DFT results

- 21R-CSi: r2SCAN with HSE06 band edges p-type doping limit above the VBM -0.53 eV, n-type doping limit below the CBM -1.74 eV
- barite-type O4SSr: r2SCAN with HSE06 band edges (remark: only lower bounds) p-type doping limit above the VBM 1.20 eV, n-type doping limit below the CBM 2.49 eV
- AgAsMgO4 (space group I-4, No. 82): r2SCAN with HSE06 band edges (remark: only lower bounds) p-type doping limit above the VBM 1.43 eV, n-type doping limit below the CBM 0.99 eV
- AgAlTe4Zn2 (space group I-42m, No. 121): r2SCAN+rVV10 with HSE06 band edges p-type doping limit above the VBM 0.26 eV, n-type doping limit below the CBM 0.97 eV
- AgAlHg2Te4 (space group I-42m, No. 121): r2SCAN+rVV10 with HSE06 band edges p-type doping limit above the VBM 0.29 eV, n-type doping limit below the CBM 0.16 eV
- Mg5SSe4 (space group Immm, No. 71): r2SCAN with HSE06 band edges p-type doping limit above the VBM -0.09 eV, n-type doping limit below the CBM -0.18 eV
- Cd2O3Zn (space group Imm2, No. 44): r2SCAN with HSE06 band edges p-type doping limit above the VBM 0.26 eV, n-type doping limit below the CBM -2.49 eV
- Ge2MgO7Sr2 (space group P-42_1m, No. 113): r2SCAN with HSE06 band edges (remark: only lower bounds) p-type doping limit above the VBM 1.98 eV, n-type doping limit below the CBM 0.41 eV
- chalcopyrite AgInTe2: r2SCAN+rVV10 with HSE06 band edges p-type doping limit above the VBM -0.11 eV, n-type doping limit below the CBM 0.20 eV
- sulvanite Cu3NbTe4 (space group P-43m, No. 215): r2SCAN+rVV10 with HSE06 band edges p-type doping limit above the VBM -0.18 eV, n-type doping limit below the CBM 0.01 eV
- O3SrTi (space group P4mm, No. 99): r2SCAN with HSE06 band edges (remark: By its imaginary polar vibration the perfect crystal would distort at 0 K, and these numbers are for the undistorted form) p-type doping limit above the VBM 1.01 eV, n-type doping limit below the CBM -1.20 eV
- AuInZr (space group F-43m, No. 216): r2SCAN with HSE06 band edges p-type doping limit above the VBM -0.24 eV, n-type doping limit below the CBM -0.75 eV